DFT results

We ran PBEsol+U+V (U and V by linear response) on rhombohedral CuCr3O6 (No. 146) (element: Cu) and found that its maximum local magnetic moment (PBEsol+U+V) is 2.50 Bohr magnetons.
We ran r²SCAN+rVV10 on tetragonal ordered CaTe0.5Se0.5 (No. 129) and found that its heat of formation is -2.10 eV atom⁻¹.
We ran DFT (r2SCAN) on monoclinic OsSbSe (No. 14) and found that its heat of formation is -0.24 eV atom⁻¹.
When orthorhombic LiAlSiO4 (No. 20) is calculated with DFT (r2SCAN), the density is 2.59 g/cm3, the decomposition energy (negative if stable) is 31 meV/atom and the cohesive energy is 6.04 eV atom⁻¹. In experiments on LiAlSiO4 (eucryptite), the density is 2.67 g/cm³ (specific gravity).
We ran HSEsol on orthorhombic CsBeAuS2 (No. 67) and found that its atomic volume is 23.5 A^3/atom.
When δ-Ni2Al3 is calculated with DFT (r2SCAN), the heat of formation is -0.64 eV atom⁻¹. Experimentally, Ni2Al3 (P-3m1) has a formation enthalpy of -67.5 kcal/mol (298 K).
When LiMnGe2O6 (C2/c) is calculated with r²SCAN+U, the atomic volume is 10.7 A^3/atom.
When double perovskite Cs2BiInBr6 is calculated with vdW-DF-cx, the density is 4.43 g/cm3 and the decomposition energy (negative if stable) is 33 meV/atom.